Computed values

Task: estimate the HSE06 result for substitutional cobalt in diamond-cubic Ge (space group Fd-3m) (at the measured lattice, charge -1, spin 1, about C3v symmetry, nucleus: Ge with 1 Co at 2.36 Å and 3 Ge at 2.43 to 2.47 Å, 2.36 Å from the atom with the most spin, mean of 3 alike) (remark: sensitive to the k-mesh; the isotropic part lacks core polarization).
Answer: ⁷³Ge isotropic HF parameter a -10.6 MHz and anisotropic ⁷³Ge hyperfine coupling constant b (A∥ = a + 2b) 0.75 MHz

Q: What does PBEsol on HSE06 geometries give for silicon-site chromium in zinc blende Si0.5Ge0.5 (an ordered alloy, charge -1, spin 3/2, about C3v symmetry, nucleus: Ge with 3 Si at 2.37 to 2.40 Å and 1 Cr at 2.46 Å, 2.46 Å from the atom with the most spin, mean of 3 alike) (remark: may be spin-contaminated; the isotropic part lacks core polarization)?
A: The ⁷³Ge isotropic HF parameter a is 18.1 MHz and the anisotropic ⁷³Ge hyperfine coupling constant b (A∥ = a + 2b) is 1.50 MHz.

Q: What does r²SCAN on HSE06 geometries give for the germanium vacancy complexed with germanium-site silicon in rutile GeO2 (space group P4_2/mnm) (charge -3, spin 1/2, about C1 symmetry, nucleus: Ge with 6 O at 1.85 to 1.96 Å, 3.66 Å from the atom with the most spin) (remark: the isotropic part lacks core polarization)?
A: The ⁷³Ge isotropic HF parameter a is 1.70 MHz and the anisotropic ⁷³Ge hyperfine coupling constant b (A∥ = a + 2b) is -0.03 MHz.